Computed values

1. low-density non-crystalline InGaZnO4 (mass density 4.75 g/cm³), Ga atom (bonded to 5 O at 1.83 to 2.12 Å), quenched structure 6, no defects: LAK on r2SCAN geometries (remark: such values missed their lab check; a learned potential made the glass) nuclear quadrupole coupling constant C_Q of ⁷¹Ga -17.9 MHz
2. zincblende gallium arsenide (F-43m, no. 216), beryllium-for-gallium substitution, defect charge -1, concentration 1e20 cm⁻³, carrier-phonon scattering not included: PBEsol (partly with r2SCAN force constants) + T-matrix and Boltzmann transport (remark: the same calculation in r2SCAN missed its lab check on dopants that give free carriers; the defect's scattering is probably a little low) κL reduction at 300 K 19 %, additional thermal resistivity at 300 K 6.7 m K/kW
3. PtSi (platinum silicide) (Pnma, no. 62), freestanding 1.19-nm-thick (001)-oriented thin film, 16 atomic planes, both surfaces ending in Si 0.66 Å above the adjacent Pt plane as cut: PBEsol on rescaled r2SCAN geometries electronic density of states at the Fermi energy, N(EF) 0.230 states/(eV atom)
4. β-gallium oxide (C2/m, no. 12), tellurium-for-oxygen substitution, O site with 3 Ga ligands, mean bond length 1.91 Å, net spin moment 1 μB when the charge is +1 and 0 μB when it is 0: DFT-r2SCAN (remark: one charge is never the lowest (negative U); such values missed their lab check) Franck–Condon relaxation energy in charge state +1 after a vertical transition from charge state 0 0.87 eV, HR factor, q = +1, starting at the q = 0 geometry 35, effective phonon energy ħΩ in charge state +1, along the +1/0 configuration coordinate 19 meV, Franck–Condon relaxation energy in charge state 0 after a vertical transition from charge state +1 0.99 eV, HR factor, q = 0, starting at the q = +1 geometry 37, effective phonon energy ħΩ in charge state 0, along the +1/0 configuration coordinate 21 meV
5. oxygen vacancy near the a-Al2O3/β-Ga2O3(-201) interface, 4.4 Å into the amorphous Al2O3 from interface 2, at a site bonded to 3 Al, Fermi level at the VBM of β-Ga2O3, against O2 molecules: HISS (remark: one site in one model; not checked against measurements) ΔHf (q = +1) 1.64 eV, ΔHf (q = 0) 7.09 eV
6. CuAl (C2/m), interstitial Al, having pushed one Cu off its site, cell with β = 125°: r2SCAN + defect scattering theory (remark: not checked against measurements; less reliable, as a host atom has left its site) orientationally averaged specific residual resistivity (dilute limit) 6.61 μΩ cm per at.%, a-axis residual resistivity per atomic percent in the dilute limit 8.11 μΩ cm per at.%, specific residual resistivity along the b axis (dilute limit) 5.08 μΩ cm per at.%, dilute-limit defect resistivity per at.% for current along c 6.20 μΩ cm per at.%
7. Co adatom on Ir(111): r2SCAN+rVV10 adatom–Ir bond length (shortest) at the lowest-barrier diffusion transition state 2.39 Å, elevation above the unadsorbed surface's outermost atom at the activated state of the easiest hop 1.93 Å, Bader charge at the saddle point of the lowest-barrier hop 0.49 e, absolute Hirshfeld spin moment of the adatom at the saddle point of the easiest hop 2.27 μ_B
8. Ir(CH2CHCH2)(CO)2* → Ir(CO)2* + CH2CHCH2* on Si-terminated IrSi(011) (lattice parameters b < a < c): optB88-vdW//rev-vdW-DF2 (remark: the same calculation in rev-vdW-DF2 missed its lab check) activation barrier relative to the adsorbed reactant 0.01 eV
9. C (carbon) (Fd-3m, no. 227), substitutional erbium atom, using elemental reference phases for the atomic chemical potentials: rev-vdW-DF2 with HSE06 band edges (remark: not converged with the cell's size; the guest's 4f shell is frozen; not checked against measurements) formation energy ΔEf with the Fermi level at the center of the bandgap 15.59 eV, lowest-formation-energy charge state at midgap -1 e
10. self-trapped holes (a peroxide at charge +2) in amorphous In-Zn oxide (In:Zn = 1:3), on atoms within a few Å of an O site at the top of the valence band, originally bonded to Zn at 1.98 Å, Zn at 1.98 Å, In at 2.07 Å, Zn at 2.14 Å: DD-PBE0 (remark: a learned potential made the glass; not checked against measurements, and a related check on crystals missed; one site in one model) charge-state transition level (2+/0) under the CBM 1.62 eV, charge-state transition level (2+/0) referenced to the VBM 1.22 eV
11. otherwise H-covered Si(001)-2×1, reaction SbH3(g) → SbH2* + H* (dissociative adsorption) at the two atoms of one dimer (bare Ge and bare Ge), 2.36 nm² cell: transition-state theory on HSE06-D3(BJ)//r2SCAN+rVV10 (remark: r2SCAN+rVV10 missed its lab check on barriers) base-10 logarithm of the rate constant (s⁻¹) at 800 °C, with the adsorbed state as the initial state 9.4, base-10 logarithm of the rate constant (s⁻¹) at 1000 °C, with the adsorbed state as the initial state 9.8
12. the first transition state in the aqueous oxidation of the Si-Si bond of Si(OH)3-SiH3 (a cluster model of silicon) by H2O2, 3 further explicit waters, etchant at 1 mol/L, multistep oxidation; at this point: Si-O forms and H transfer: B3LYP-D4/C-PCM internuclear distance of the scissile Si–Si bond to the leaving group 2.352 Å, magnitude of the imaginary vibrational frequency 324 1/cm, forming Si–O bond distance 1.973 Å, entering group–reaction centre–leaving group angle 88 °
13. CCO(ads) → C2(ads) + O(ads) on the Rh(211) surface: optB88-vdW//rev-vdW-DF2 (remark: the same calculation in rev-vdW-DF2 missed its lab check) activation barrier relative to the adsorbed reactant 1.81 eV
14. dangling bond on an As atom back-bonded to one As, one Ga and one In, near the interface between Al2O3 and In0.5Ga0.5As(001) terminated by As, 1.3 Å into the In0.5Ga0.5As from interface 1, the upper As-terminated (001) face of In0.5Ga0.5As against Al2O3, total charge 0, reaction: As• + H2O → As-OH + H: r2SCAN+rVV10 (remark: one path at one site in one model; the released atom ends up bonded, not free; an end point may not be fully relaxed; the path dips below its start; not checked against measurements) total-energy change from initial to final state 1.42 eV
15. van der Waals stack of 8 WS2 monolayers in AbA BcB CaC AbA BcB CaC AbA BcB registry, sites labeled bottom to top, uppercase for anions and lowercase for cations: DFT (LDA) (remark: not checked against measurements) lattice const. (fixed to the 1L value) 3.131 Å, potential step (top vacuum minus bottom vacuum) -555.6 mV, perpendicular 2D polarization P⊥ (positive from bottom to top) -4.919 pC/m
16. substitutional H on an O site in amorphous gallium zinc oxide (Ga/Zn = 5/1), mean over 4 sites in a 2 Ga + 1 Zn environment: DFT-HSE06 (remark: a learned potential made the glass; not checked against measurements) minimum one-step diffusion barrier for H hopping between metal neighbors in the +1 charge state 1.97 eV
17. the reaction CH3CCHC(CH2)O* → CH3CCHCCH2* + O* on Al/Co-terminated CoAl(110): harmonic transition-state theory on r2SCAN+rVV10//rev-vdW-DF2 (remark: the same calculation in rev-vdW-DF2 missed its lab check on barriers; the slab's lower magnetic state isn't used) log10 of the forward rate constant in s⁻¹ at 200 °C 7.0, log10 of the forward rate constant in s⁻¹ at 300 °C 8.1, log10 of the forward rate constant in s⁻¹ at 400 °C 8.9, log10 of the site-normalized backward rate constant in s⁻¹ at unit coverages, 300 °C 1.4
18. second transition state in the aqueous cleavage of the Si-N bond of Si(OSiH3)2(NH2)-NHSiH3 (a cluster model of silicon oxynitride) by HF2⁻, 3 further explicit waters, etchant at 1 mol/L, associative path; at this point: Si-F forms: ωB97M-V/SMD//B3LYP-D4 Si(central)–N(leaving) Wiberg index 0.70, IAO-derived charge of the silicon center 1.84 e, leaving N atom charge (IAO) -1.20 e, Wiberg index of the developing Si···F bond 0.13
19. Si4O5N2 (amorphous), one Ar atom, guest stationary in the most stable position of one cell, its centre 2.85 Å from the nearest atom of the empty glass, nearest guest–host pair Ar–O at 2.94 Å: r2SCAN+rVV10 (remark: a learned potential made the glass) argon partial charge from Bader analysis 0.00 e, max. glass-atom displacement 0.09 Å, glass strain energy 0.03 eV
20. MgO (magnesium oxide) (Fm-3m, no. 225), lanthanum-for-magnesium substitution, defect charge +1, concentration 1e20 cm⁻³, carrier-phonon scattering not included: r2SCAN + T-matrix and Boltzmann transport (remark: this method missed its lab check on dopants that give free carriers) average defect scattering rate of 2 THz phonons from mass contrast alone 3.6 ns⁻¹, average defect scattering rate of 3 THz phonons from mass contrast alone 65 ns⁻¹, average defect scattering rate of 4 THz phonons from mass contrast alone 460 ns⁻¹, average defect scattering rate of 6 THz phonons from mass contrast alone 59 ns⁻¹, average defect scattering rate of 8 THz phonons from mass contrast alone 28 ns⁻¹, average defect scattering rate of 12 THz phonons from mass contrast alone 21 ns⁻¹
21. gas-phase dissociative ionization e⁻ + SiH3(NMe2) → SiH3 + NMe2⁺ + 2 e⁻: B2GP-PLYP-D3(BJ)//ωB97X-D3(BJ) (remark: not checked against measurements; a ground state's spin is unsure; the ion is taken intact, though it has a lower isomer) thermodynamic threshold energy at 0 K 12.60 eV
22. the gas-phase reaction Ru(CO)4(thf) → Ru(CO)3(thf) + CO, thf: tetrahydrofuran: CCSD(T)//PBE0-D3(BJ) bond dissociation enthalpy, ΔH_298 94.5 kJ/mol
23. vulcanite copper monotelluride, structure optimized with r2SCAN, axes chosen so that c > b > a: LAK (remark: without dispersion, so weakly bound layers or chains may lie too far apart; the lattice has imaginary phonons at 295 K in one or more functionals) Sharvin conductance per unit area through the (111) plane 0.597 ×10¹⁵ S/m²
24. adsorbed cyclic CCHCHCHCH on the NiAl(110) surface exposing both Al and Ni: rev-vdW-DF2 net Bader charge of the adsorbate -1.17 e, adsorption-induced work function change at a coverage of one adsorbate per 0.94 nm² -0.44 eV, ω_max of the adsorbate (harmonic) 3118 1/cm